| formula | symmetry | method | result |
|---|---|---|---|
| hexagonal SrAg2Al3 | P6/mmm | HSE12 | electronic DOS in a window of about ±0.4 eV centered on the Fermi energy 0.225 states/eV per atom |
| tetragonal WCu5Al4 | P4/mmm | DFT (PBEsol) | softest optical mode frequency at q = 0 (negative if unstable) 68.88 1/cm |